DFT results

- interstitial H in a non-crystalline In-Ga-Zn mixed oxide (In:Ga:Zn = 1:3:6 by moles of metal), 154-atom supercell, sample 4: r2SCAN + transition-state theory (remark: a learned potential made the glass; the activation energy is too high, to judge by measurements) base-10 logarithm of the defect diffusivity in cm²/s at 100 °C, Fermi energy at the conduction band edge, with trapping at charge -1 -14.2, base-10 logarithm of the defect diffusivity in cm²/s at 200 °C, Fermi energy at the conduction band edge, with trapping at charge -1 -11.5, base-10 logarithm of the defect diffusivity in cm²/s at 300 °C, Fermi energy at the conduction band edge, with trapping at charge -1 -9.8, base-10 logarithm of the defect diffusivity in cm²/s at 400 °C, Fermi energy at the conduction band edge, with trapping at charge -1 -8.6
- interstitial H in a non-crystalline In-Ga-Zn mixed oxide (In:Ga:Zn = 2:2:1 by moles of metal), 168-atom supercell, sample 3: HSE06 + transition-state theory with r2SCAN prefactors (remark: a learned potential made the glass; the activation energy is too high, to judge by measurements) log₁₀(D / cm² s⁻¹) in charge state +1 at 100 °C -18.3, log₁₀(D / cm² s⁻¹) in charge state +1 at 200 °C -14.8, log₁₀(D / cm² s⁻¹) in charge state +1 at 300 °C -12.6, log₁₀(D / cm² s⁻¹) in charge state +1 at 400 °C -11.0
- interstitial H in a non-crystalline In-Ga-Zn mixed oxide (In:Ga:Zn = 5:1:3 by moles of metal), 168-atom supercell, sample 6: DD-PBE0 + transition-state theory with r2SCAN prefactors (remark: a learned potential made the glass; the activation energy is too high, to judge by measurements) log₁₀(D / cm² s⁻¹) in charge state +1 at 100 °C -19.0, log₁₀(D / cm² s⁻¹) in charge state +1 at 200 °C -15.2, log₁₀(D / cm² s⁻¹) in charge state +1 at 300 °C -12.7, log₁₀(D / cm² s⁻¹) in charge state +1 at 400 °C -10.9
- interstitial H in a non-crystalline In-Ga-Zn mixed oxide (In:Ga:Zn = 1:1:4 by moles of metal), sample mean: HSE06 (relaxed in HSE06) + transition-state theory with r2SCAN prefactors (remark: a learned potential made the glass; the activation energy is too high, to judge by measurements) base-10 logarithm of the defect diffusivity in cm²/s at 100 °C, Fermi energy at the conduction band edge, with trapping at charge -1 -17.1, base-10 logarithm of the defect diffusivity in cm²/s at 200 °C, Fermi energy at the conduction band edge, with trapping at charge -1 -13.7, base-10 logarithm of the defect diffusivity in cm²/s at 300 °C, Fermi energy at the conduction band edge, with trapping at charge -1 -11.5, base-10 logarithm of the defect diffusivity in cm²/s at 400 °C, Fermi energy at the conduction band edge, with trapping at charge -1 -10.0